First-principles data

HSE06 hybrid DFT gives BaMgAsH (space group P3m1, trigonal) a volume per atom of 22 Å^3/atom.